Calculated properties

monoclinic Ca2Cu(PO4)2 in C2/m was studied in r2SCAN, where its net magnetization equals 0.00 μB/atom.